HfO2 (space group Pca21), Sc on Hf's site next to interstitial H, charge -1, spin 1/2, about C1 symmetry, nucleus: Sc with 7 O at 2.11 to 2.31 Å and 1 H at 2.39 Å, part of the defect, 2.39 Å from the atom with the most spin
functional: r2SCAN on HSE06 geometries
remark: this charge is never the stable one; the electron may be partly the host's own
net spin on the atom (in its Voronoi cell): 0.005 electrons

zinc-blende indium phosphide (space group F-43m), In antisite on the P site (In<sub>P</sub>), charge 0, spin 1, about C3v symmetry, nucleus: P with 4 In at 2.53 to 2.56 Å, 4.34 Å from the atom with the most spin, mean of 3 alike
functional: DD-PBE0 on HSE06 geometries
net spin on the atom (in its Voronoi cell): 0.030 electrons

alpha-quartz germania (space group P3<sub>1</sub>21), P–Hf defect pair (P<sub>Ge</sub>–Hf<sub>Ge</sub>), charge 0, spin 1/2, about C1 symmetry, nucleus: P with 4 O at 1.53 to 1.56 Å, part of the defect, 3.55 Å from the atom with the most spin
functional: HSE06 hybrid DFT
remark: this charge is never the stable one
net spin on the atom (in its Voronoi cell): 0.002 electrons
net d spin on the atom (in its PAW sphere): 0.002 electrons

diamond (carbon), B–Al defect pair (B<sub>C</sub>–Al<sub>C</sub>), charge +1, spin 1/2, about Cs symmetry, nucleus: C with 4 C at 1.53 to 1.54 Å, 2.37 Å from the atom with the most spin, mean of 2 alike
functional: r2SCAN on HSE06 geometries
remark: probably depends on the cell's size
net spin on the atom (in its Voronoi cell): 0.028 electrons

cubic indium(III) oxide, Ir atom occupying an In lattice site (Ir<sub>In</sub>), charge +1, spin 1/2, on the In site with 6 O at a mean 2.18 Å, about Ci symmetry, nucleus: In with 6 O at 2.11 to 2.29 Å, 3.35 Å from the atom with the most spin, mean of 2 alike
functional: PBEsol on HSE06 geometries
net spin on the atom (in its Voronoi cell): 0.015 electrons

3C-SiC (space group F-43m), Au on Si's site, 3C polytype, charge -2, spin 1/2, about Cs symmetry, nucleus: Si with 4 C at 1.81 to 1.90 Å, 4.99 Å from the atom with the most spin
functional: PBEsol on HSE06 geometries
net spin on the atom (in its Voronoi cell): 0.006 electrons

HfSiO4 (space group I41/amd), Al on Si's site next to a vacancy of O, charge 0, spin 1/2, about Cs symmetry, nucleus: Hf with 7 O at 2.05 to 2.24 Å, 3.64 Å from the atom with the most spin
functional: r2SCAN on HSE06 geometries
net spin on the atom (in its Voronoi cell): 0.165 electrons

monoclinic ZrO2 (space group P21/c), Nb on Zr's site next to a vacancy of O, charge -2, spin 1/2, on the O site with 4 Zr at a mean 2.21 Å, about C1 symmetry, nucleus: O with 2 Zr at 2.02 to 2.04 Å and 1 Nb at 2.07 Å, 2.07 Å from the atom with the most spin
functional: r2SCAN on HSE06 geometries
net spin on the atom (in its Voronoi cell): 0.043 electrons

monoclinic gallium(III) oxide, Li–C defect pair (Li<sub>i</sub>–C<sub>O</sub>), charge 0, spin 1/2, on the O site with 4 Ga at a mean 2.01 Å, about C1 symmetry, nucleus: Ga with 3 O at 1.82 to 1.94 Å, 1 C at 1.92 Å and 1 Li at 2.33 Å, 1.92 Å from the atom with the most spin
functional: HSE06 hybrid DFT
remark: this charge is never the stable one
net spin on the atom (in its Voronoi cell): 0.006 electrons
net s spin on the atom (in its PAW sphere): -0.007 electrons
net p spin on the atom (in its PAW sphere): -0.005 electrons
net d spin on the atom (in its PAW sphere): 0.011 electrons

hexagonal gallium nitride, Ag atom occupying a Ga lattice site (Ag<sub>Ga</sub>), charge 0, spin 1, about Cs symmetry, nucleus: Ag with 4 N at 2.13 to 2.18 Å, part of the defect, 2.18 Å from the atom with the most spin
functional: DD-PBE0 on HSE06 geometries
net spin on the atom (in its Voronoi cell): 0.460 electrons

zinc-blende gallium phosphide (space group F-43m), vacancy–Si defect pair (V<sub>Ga</sub>–Si<sub>Ga</sub>), charge -1, spin 1/2, about C1 symmetry, nucleus: P with 4 Ga at 2.36 to 2.38 Å, 3.84 Å from the atom with the most spin, the higher in isotropic coupling's size of 2 such
functional: HSE06 hybrid DFT
net spin on the atom (in its Voronoi cell): 0.038 electrons
net s spin on the atom (in its PAW sphere): 0.002 electrons
net p spin on the atom (in its PAW sphere): 0.023 electrons

zinc-blende Si<sub>0.5</sub>Ge<sub>0.5</sub> (space group F-43m), Sb–P defect pair (Sb<sub>Si</sub>–P<sub>Ge</sub>), an ordered alloy, charge +1, spin 1/2, about C3v symmetry, nucleus: Si with 4 Ge at 2.40 Å, 10.25 Å from the atom with the most spin, mean of 3 alike
functional: r2SCAN on HSE06 geometries
net spin on the atom (in its Voronoi cell): 0.009 electrons

hexagonal lanthana (space group P-3m1), Sr–F defect pair (Sr<sub>La</sub>–F<sub>O</sub>), charge +1, spin 1/2, on the O site with 6 La at a mean 2.73 Å, about C1 symmetry, nucleus: La with 7 O at 2.31 to 2.83 Å, 2.83 Å from the atom with the most spin
functional: r2SCAN on HSE06 geometries
remark: a lower, rearranged state exists
net spin on the atom (in its Voronoi cell): -0.003 electrons

diamond cubic silicon, Cr–Zn defect pair (Cr<sub>i</sub>–Zn<sub>Si</sub>), charge +1, spin 3/2, about C3v symmetry, nucleus: Si with 4 Si at 2.36 to 2.40 Å and 1 Cr at 2.87 Å, 2.87 Å from the atom with the most spin, mean of 3 alike
functional: HSE06 hybrid DFT
remark: may be spin-contaminated
net spin on the atom (in its Voronoi cell): 0.017 electrons
net d spin on the atom (in its PAW sphere): 0.002 electrons

β-silicon nitride, Ir in an interstitial position (Ir<sub>i</sub>), charge 0, spin 1/2, about C1 symmetry, nucleus: Si with 4 N at 1.72 to 1.74 Å, 3.54 Å from the atom with the most spin
functional: HSE06 hybrid DFT
net spin on the atom (in its Voronoi cell): 0.008 electrons
net p spin on the atom (in its PAW sphere): 0.002 electrons
net d spin on the atom (in its PAW sphere): 0.003 electrons

HfZrO4 (space group Pc), Sc on Hf's site next to Ti on Hf's site, polar orthorhombic phase, Hf and Zr in alternate (001) planes, charge 0, spin 1/2, about C1 symmetry, nucleus: Zr with 7 O at 2.02 to 2.29 Å, 2.28 Å from the atom with the most spin
functional: PBEsol on HSE06 geometries
remark: a lower, rearranged state exists
net spin on the atom (in its Voronoi cell): -0.007 electrons

corundum (aluminum oxide), La–Ga defect pair (La<sub>Al</sub>–Ga<sub>Al</sub>), charge +2, spin 1, about C1 symmetry, nucleus: La with 10 O at 2.14 to 3.01 Å, part of the defect, 4.19 Å from the atom with the most spin
functional: HSE06 hybrid DFT
net spin on the atom (in its Voronoi cell): 0.042 electrons
net s spin on the atom (in its PAW sphere): 0.004 electrons
net p spin on the atom (in its PAW sphere): 0.025 electrons
net d spin on the atom (in its PAW sphere): 0.012 electrons
net f spin on the atom (in its PAW sphere): 0.004 electrons

rutile SnO2 (space group P42/mnm), Co on Sn's site, charge -1, spin 2, about D2h symmetry, nucleus: Sn with 6 O at 2.06 to 2.07 Å, 5.86 Å from the atom with the most spin, mean of 4 alike
functional: PBEsol on HSE06 geometries
net spin on the atom (in its Voronoi cell): 0.000 electrons